Calculated properties

compound; space group; system; method; average electron effective mass [mₑ]; experiment
rhombohedral Zn2MgO3; R3; at 10 GPa; revTPSS; 0.23; -
orthorhombic AuCsO; Cmcm; -; DFT-PBEsol; 1.03; -
monoclinic AgLi2H3; C2/m; -; BLYP; 0.18; -
tetragonal AgLiCl2; P4/mmm; -; DFT-PBEsol; 0.29; -
rhombohedral HfZrPb2O6; R3m; -; DFT-PBE; 0.37; -
orthorhombic cesium strontium bromide (CsSrBr3); Pnma; -; DFT-r2SCAN; 0.36; -
chalcopyrite magnesium germanium arsenide; -; -; r²SCAN+D3(BJ); 0.11; -
cubic hafnium dioxide; Fm-3m; -; DFT-PBEsol; 0.81; -
3C-SiC; F-43m; -; DFT-PBEsol; 0.29; electron mass 0.31 m_e (zincblende)
Pb2TiSnO6; P4mm; -3.6% uniaxial strain along [001], other dimensions held; DFT-PBE; 0.43; -
Sc2InN3; P-3m1; +2% uniaxial strain along [0001], other dimensions held; r²SCAN+D3(BJ); 0.53; -
orthorhombic ordered Hf0.5Ti0.5O2; Pmmn; -; optB88-vdW; 0.96; -